* Hf2NiCu3Al2 (P3m1), (11-20) surface, 10.4 Å film: HSE density of states N(E) averaged over approximately E_F ± 0.2 eV 0.422 states/eV per atom
* YNi2CuGa4(11-20) surface (R-3m, no. 166), t_film = 8.1 Å: vdW-DF2 (remark: doubtful) density of states N(E) averaged over approximately E_F ± 0.2 eV 0.457 states/eV per atom
* La4YSe5 (I4/mmm), (110) surface, 8.9 Å film: HSE density of states N(E) averaged over approximately E_F ± 0.2 eV 0.372 states/eV per atom
* Mg6In2Ga (P-62m, no. 189): HSEsol+SOC density of states N(E) averaged over approximately E_F ± 0.2 eV 0.290 states/eV per atom
* Ta2NbAl2, thin film exposing the (100) face, with a thickness of about 14 Å, orientation given in the ordered crystal's own axes: HSE density of states N(E) averaged over approximately E_F ± 0.2 eV 0.448 states/eV per atom
* Ca2MgCu4(101) surface (I4/mcm, no. 140), t_film = 15.0 Å: GGA-PBEsol density of states N(E) averaged over approximately E_F ± 0.2 eV 0.464 states/eV per atom
* Ti3Pd7(100) surface (C2/m, no. 12), t_film = 6.9 Å: GGA-PBEsol density of states N(E) averaged over approximately E_F ± 0.2 eV 0.902 states/eV per atom
* Sc5MoN6(010) surface (C2/m, no. 12), t_film = 14.0 Å: r2SCAN+SOC density of states N(E) averaged over approximately E_F ± 0.2 eV 0.440 states/eV per atom